DFT results

Formula  Space group  Case  Method  Remark  Result
the aqueous cleavage of the Si-O bond of Si(CH3)2(OH)-OSi(OH)3 (a cluster model of a low-k organosilicate) by water  -  3 further explicit waters, in pure water, associative path  ωB97M-V/SMD//B3LYP-D4  this method missed its lab check  electronic energy change from the isolated reactants to the product complex -43.7 kJ mol⁻¹
a 3-atom Al cluster on Al(111)  -  lowest form found, unreacted with the surface  DFT (PBEsol)  the same calculation in r2SCAN+rVV10 missed its lab check  energy gain per atom on clustering of isolated adatoms (positive if clustering is favorable) 0.35 eV; reaction energy for cluster(N) → cluster(N−1) + isolated adatom, all adsorbed 0.64 eV; energy per atom relative to the bulk metal 0.49 eV; E$_{b}$ = (E$_{slab}$ + n E$_{atom}$ − E$_{cluster}$/slab)/n 3.32 eV
bare (0001) β-Si$_{3}$N$_{4}$  -  C atom (in C9H24HfN3; bonded to 3 H, N and Hf) of the adsorbed product of the step Hf(NEtMe)4 → Hf(NEtMe)3* + NEtMe*, surface coverage 0.67 nm⁻²  PBEsol ΔSCF on r2SCAN+rVV10 geometries  not checked against measurements; the surface is metastable, as it has a lower form; the product may have lower forms  C 1s core-level shift relative to C bonded to 3 H and one N in gas-phase Hf(NEtMe)4 1.85 eV
LiRh3  Imm2  r2SCAN structure, axes a < c < b  PBEsol + Boltzmann transport with a constant mean free path  not checked against measurements  Δρ$_{⊥}$/ρ$_{0}$ (orbital, averaged over three axes, Bλ = 100 T·nm) 1.0 %; Δρ$_{⊥}$/ρ$_{0}$ (orbital, averaged over three axes, Bλ = 1000 T·nm) 31 %; orbital contribution to the longitudinal magnetoresistance at Bλ = 100 T nm, averaged over x, y and z 0.24 %; orbital contribution to the longitudinal magnetoresistance at Bλ = 1000 T nm, averaged over x, y and z 6.4 %
the reaction cyclo[C(CH)CHCHCHCH]* → cyclo[CCHCHCHCH]* + CH* on Ni-terminated δ-Ni2Si(100) (axes b < a < c)  -  -  rev-vdW-DF2  this method missed its lab check  reaction barrier measured from the adsorbed reactant 1.98 eV
diamond cubic Si  -  N$_{\mathrm{Si}}$-C$_{\mathrm{Si}}$, lowest formation energy configuration for each q  HSE06 hybrid DFT  -  defect level E(0/-1) − E$_{v}$, hydrostatic strain with ΔV/V₀ = -1.5% 0.545 eV; defect level E(0/-1) − E$_{v}$, hydrostatic strain with ΔV/V₀ = +1.5% 0.589 eV; E$_{v}$-referenced 0/-1 charge-state transition energy at -2% biaxial strain in the (001) plane, most favourable orientation 0.433 eV; E$_{v}$-referenced 0/-1 charge-state transition energy at +2% biaxial strain in the (001) plane, most favourable orientation 0.434 eV; Fermi level above E$_{V}$ at which the stable charge state changes between 0 and -1, for the lowest-energy defect orientation at -1% strain under uniaxial stress along [110] 0.478 eV; Fermi level above E$_{V}$ at which the stable charge state changes between 0 and -1, for the lowest-energy defect orientation at +1% strain under uniaxial stress along [110] 0.531 eV
non-crystalline InGaZnO$_{4}$ formed by cooling at 3 kelvin per picosecond  -  O atom (bonded to 2 In and 1 Ga; 3.92 Å from the defect) at an O vacancy holding two H (charge +2; as one H on metal and a hydroxyl; the missing O was bonded to 3 In and 1 Zn; nearest metals In at 2.1 Å, In at 2.1 Å, In at 2.6 Å, Zn at 2.7 Å and Ga at 3.2 Å)  r2SCAN meta-GGA  such values missed their lab check; a learned potential made the glass  C_Q(¹⁷O) 5.83 MHz; quadrupole asymmetry parameter η 0.73
SiF$_{4}$ adsorbed on single-layer WSe$_{2}$ without a substrate  -  non-dissociative adsorption, θ = 0.66 nm⁻²  r2SCAN+rVV10  not checked against measurements  binding energy to the surface (negative if bound) -0.25 eV
cubic SrTiO3  Pm-3m  Na on Ti's site  DD-RSH-CAM  -  d$_{min}$(Na–O), q = +1 2.09 angstrom; displacement of Na from the lattice site in charge state +1 0.02 angstrom; d$_{min}$(Na–O), q = 0 2.02 angstrom; displacement of Na from the lattice site in charge state 0 0.22 angstrom; d$_{min}$(Na–O), q = -3 2.15 angstrom; displacement of Na from the lattice site in charge state -3 0.00 angstrom
Si (Fd-3m) with Bi on 1.56% of the Si sites (7.7×10²⁰ cm⁻³)  -  periodic array of neutral dopants, at the undoped r2SCAN lattice, no spin-orbit coupling  TASK on r2SCAN geometries  the same calculation in HSE06 missed its lab check  Fermi level position with respect to the valence band edge (E$_{F}$ − E$_{v}$) 1.161 eV
Si$_{3}$N$_{4}$/Al$_{0.25}$Ga$_{0.75}$N stack with interfaces on the polar Al$_{0.25}$Ga$_{0.75}$N faces  -  N vacancy (charge +1; 3.4 Å into the amorphous Si3N4 from the interface at the metal face (0001) of Al0.25Ga0.75N; nearest its centre are Si at 1.6 Å, Si at 1.6 Å and Si at 2.6 Å) in a stack  PBEsol on HSE06 geometries  atoms' shifts narrowly missed their lab check; one small model of the interface  defect-induced chemical shift of the nitrogen 1s binding energy (initial state, one atom, highest value among 3 environments at 2.7 Å from the defect centre) 0.67 eV; defect-induced initial-state N 1s core-level shift for one atom 2.8 Å from the defect center 0.51 eV; defect-induced ΔE$_{B}$(N 1s) (initial state, one atom 2.9 Å from the defect center, lower of 2 distinct values there) 0.19 eV; initial-state N 1s BE shift due to the defect for the atom with the higher of 2 distinct values 2.9 Å from its center 0.39 eV; defect-induced initial-state N 1s core-level shift for one atom 3.0 Å from the defect center 0.15 eV; defect-induced initial-state N 1s core-level shift for one atom 3.3 Å from the defect center 0.48 eV
amorphous HfO$_{2}$ with 6.7 OH per 100 Å² of surface  -  reaction O-H* + Ru(EtCp)2 → O-Ru(EtCp)* + EtCpH (Ru(EtCp)2 = bis(ethylcyclopentadienyl)ruthenium) at a full inhibitor layer of (dimethylamino)trimethylsilane (bound by SiMe3(NMe2) + H* → SiC3H9* + C2H7N; 2.5 per nm²), less one molecule per cell,, 1.19 nm² surface unit cell  optB88-vdW//r2SCAN+rVV10  not checked against measurements; from a constrained structure, not a true saddle; one patch of a glass that a learned potential made  TS energy relative to separated reactants 1.03 eV; activation energy from the adsorbed state 2.35 eV; shift of the transition-state energy by the inhibitor, inhibited less uninhibited surface, each at its best site 0.63 eV
3C-GaP  -  H$_{\mathrm{i}}$-V$_{\mathrm{P}}$, lowest formation energy configuration for each q  HSE06 hybrid DFT  not checked against measurements  P$_{min}$ (q = +2, E$_{F}$ at VBM), lowest principal value of the elastic dipole tensor P$_{ij}$ (P > 0 for expansion) 4.7 eV; elastic dipole P$_{mid}$ (intermediate eigenvalue, positive for outward expansion of the crystal), charge +2, E$_{F}$ = VBM 6.5 eV; highest principal component of the elastic dipole tensor, P$_{max}$ (charge state +2, Fermi level at the valence band maximum, positive for expansion of the host) 6.5 eV
EtOH adsorbed on Co(0001), with a full layer of H in fcc hollows  -  coverage 1.19 per nm², intact  r2SCAN+rVV10  -  min. nonbonded d(O···Co), O in adsorbate, Co in surface 3.23 angstrom
adsorbate-free Au(111)  -  reaction MoO2Cl2 → MoO2Cl* + Cl* (dissociative adsorption), surface cell area 1.16 nm²  r2SCAN+rVV10  the saddle covers only a later part of the step  zero-point energy correction to the activation energy from the adsorbed state -0.01 eV; ZPE(TS) − ZPE(separated reactants) -0.01 eV
clean (111) surface of rhodium  -  Si atom (bonded to 3 Rh of the surface) of the adsorbed product of the step SiH3* → SiH2* + H* (earlier: SiH4 dissociates at its bond to H), surface coverage 1.01 nm⁻²  r2SCAN ΔSCF on r2SCAN+rVV10 geometries  not checked against measurements; two H had left the Si atom beforehand, which the equation doesn't show; the product may have lower forms  ΔBE(Si 2p3/2) vs. Si bonded to 4 H in gas-phase SiH$_{4}$, after adding the work function Φ of the adsorbate-free surface -3.38 eV; Si 2p3/2 BE shift due to initial-state effects, relative to Si with bonds to 4 H in SiH$_{4}$ vapor, with the adsorbate-free surface's WF added 1.01 eV; core-hole screening part of ΔE$_{B}$(Si 2p3/2) relative to Si coordinated by 4 H in SiH$_{4}$(g), with the adsorbate-free work function Φ added -4.39 eV
Al$_{3}$Ti  #139  V_Al-V_Ti divacancy, D0₂₂ phase  r2SCAN meta-GGA  not checked against measurements; uses lower magnetic states in which it wasn't relaxed  E$_{b}$ (Al vacancy and Ti vacancy, positive means attraction) 0.41 eV
TiSi2  Fddd  randomly placed C atoms on Si sites, 11.9 per 100 lattice sites, or 18% of the Si sites  DFT (PBEsol)  the lattice partly rebuilt itself on relaxing  electronic density of states at the Fermi energy, N(E$_{F}$) 0.42 states/(eV atom)
gaseous BMe3(AsH3)  -  name: (arsine)trimethylboron  ωB97X-D3(BJ)  -  B Hirshfeld charge 0.18 e; Hirshfeld group charge of each methyl ligand -0.08 e; Hirshfeld charge on the arsine ligand 0.05 e
the aqueous cleavage of the Si-N bond of SiF3-NHSiH3 (a cluster model of silicon nitride) by water  -  3 further explicit waters, in pure water, associative path  ωB97M-V/SMD//B3LYP-D4  this method missed its lab check  electronic energy of the pre-reaction complex with respect to the separated reactants -23.7 kJ mol⁻¹; electronic energy ΔE of the first TS (formation of the silicon-oxygen bond) with the isolated reactants as zero -24.5 kJ mol⁻¹; ΔE$_{elec}$ of the first intermediate (adduct) vs. separated reactants -44.3 kJ mol⁻¹; relative electronic energy of TS2 (H transfer, separated reactants as zero) -37.9 kJ mol⁻¹; electronic energy of the addition intermediate Int2 relative to the separated-reactant asymptote -50.2 kJ mol⁻¹; electronic energy change from the separated reactants to transition state 3 (hydrogen transfer) -39.9 kJ mol⁻¹
amorphous Ga-Zn mixed oxide with a molar Ga-to-Zn ratio of 1:1  -  Ga atom (neighbours O at 1.84, 1.85, 1.86 and 1.95 Å; nearest metal Zn at 2.76 Å; 4.65 Å from the defect) at an O vacancy (charge +1; the missing O was bonded to 1 Ga and 2 Zn; nearest metals Zn at 1.6 Å, Zn at 2.0 Å, Ga at 2.8 Å, Ga at 3.2 Å and Ga at 3.4 Å)  LAK on r2SCAN geometries  not checked against measurements; a learned potential made the glass; the isotropic part lacks core polarization; this form is never the stable one in HSE06  isotropic average Tr(A)/3 of the ⁶⁹Ga hyperfine tensor 43.8 MHz; smallest-magnitude principal value of the ⁶⁹Ga hyperfine tensor 42.5 MHz; intermediate-magnitude principal value of the ⁶⁹Ga hyperfine tensor 42.7 MHz; ⁶⁹Ga hyperfine principal value (largest in magnitude) 46.3 MHz
the gas-phase oxidative addition MoCl4 + N2H4 → Mo(NH2)2Cl4  -  -  PBE0-D3(BJ) on a saddle from the learned potential OrbMol-v2  not checked against measurements; DFT didn't confirm this saddle  electronic energy of the transition structure in step 2 of the 2-step singlet mechanism referenced to the isolated reactants 62.9 kJ mol⁻¹
gas-phase ion-pair formation e⁻ + Ru(PhEt)(chd) → Ru(chd)⁻ + PhEt⁺ + e⁻  -  PhEt: ethylbenzene, chd: 1,3-cyclohexadiene  B2GP-PLYP-D3(BJ)//ωB97X-D3(BJ)  not checked against measurements  thermochemical threshold E$_{th}$(0 K) 11.92 eV
gaseous Si(iBu)F2  -  name: difluoro(isobutyl)silicon  ωB97M-V//ωB97X-D3(BJ)  -  energy change of the cation on relaxation from the neutral geometry -1.42 eV; negative-ion energy change on relaxing from the neutral's geometry -0.72 eV